formula, case, functional, remark, shortest O–O bond [Å], longest O–O bond [Å], vertical distance above the highest heavy atom of the adsorbate-free surface [Å]
α-cristobalite SiO2(101) surface with 4.9 single silanol groups per nm², "O atom (in C8H24N4O3Ta; bonded to 2 O) of the adsorbed product of the step O-Ta(NMe2)4* + O3 → O-Ta(NMe2)3(NMeCH2-OOOH)* (earlier: Ta(NMe2)5 binds at O-H and loses NMe2 as HNMe2), surface coverage 0.61 nm⁻²", r2SCAN+rVV10, the product may have lower forms, 1.41, 1.47, 2.4